DFT (r2SCAN) run on B2 ZrCo [Pm-3m] (remark: not the ground state) finished: lattice constant a = 3.207 Å [lab value: a = 3.197 Å (B2)]